Calculated properties

We ran r2SCAN+rVV10 on a surface O atom (bonded to H and Si, and to In of the adsorbate; donating an H bond to O; 0.1 Å below the adsorbate-free surface's top heavy atom) beside intact adsorbed InI3 on α-cristobalite SiO2(101) with 4.9 single silanols per nm² (coverage 0.61 per nm²) and found that its d(O–H) is 0.98 angstrom, its d(O–Si) is 1.67 angstrom, its surface–adsorbate O–In bond length is 2.26 angstrom and its H···O distance of the donated hydrogen bond is 2.08 angstrom.